With r2SCAN, we obtain for Br substituting for O (site 1 of 2) in Mg2SiO4 (P-3m1) (1 in 24) a substitution energy of 10.38 eV.
Calculations on Ni incorporated on the Co sublattice in tetragonal Co₂B (#140) (1 out of 16) with r2SCAN (remark: doubtful) yield a substitution energy of 0.05 eV.
Calculations on Hg incorporated on the Zn sublattice (next to 12 Zn) in cubic TaZn₇ (#225) (1 out of 28) with r2SCAN yield a substitution energy of 0.54 eV.
Calculations on Sn substituting for Bi in YAuBi2 (P4/mmm) (1 in 16) with r2SCAN yield a substitution energy of -0.09 eV.
With SevenNet-l3i5 (machine-learned potential), we obtain for Ba incorporated on the Y sublattice in cubic YB₆ (#221) (1 out of 4) a substitution energy of -0.16 eV.
With PBEsol, we obtain for Sr substituting for Ba in BaMgTe2O7 (Ama2) (1 in 4) a substitution energy of 0.24 eV.
Calculations on Ru substituting for Fe (13-fold site) in Fe5Al8 (I-43m) (1 in 10) with PBEsol yield a substitution energy of -0.44 eV.
Calculations on Sr substituting for Ca in CaMg3 (P63/mmc) (1 in 12) with r2SCAN yield a substitution energy of 0.22 eV.
Calculations on Cs incorporated on the Ba sublattice in hexagonal BaPtBi (#187) (1 out of 8) with optB88-vdW yield a substitution energy of 1.96 eV.
With PBEsol, we obtain for Ra substituting for K in rhombohedral KNbO3 (R3m) (1 in 7) a substitution energy of -1.71 eV.
Calculations on Hg substituting for In (6-fold site) in In7Sn3 (P63mc) (1 in 28) with PBEsol yield a substitution energy of -0.17 eV.
With PET-OMat-S (machine-learned potential), we obtain for Bi incorporated on the Ti sublattice in monoclinic HfTiSe₃Te (#11) (1 out of 4) (remark: doubtful: it includes the strain energy of another functional's geometry) a substitution energy of 2.75 eV.